Task: estimate the r2SCAN + Landauer transport result for the W impurity in a Σ13 [-111](431) symmetric tilt boundary of BCC Mo (substitutional solute on the Mo site, 0.99 atoms nm⁻²) (remark: this method missed its lab check on pure metals' clean boundaries; the solute hardly binds there; the solute's site lies off the boundary plane; may not be converged).
Answer: specific resistance added to the clean boundary's -0.002 fΩ m², specific resistance 0.809 fΩ m², mean electron reflection probability 48.9 % and Landauer conductance per area 0.6051 ×10¹⁵ S/m²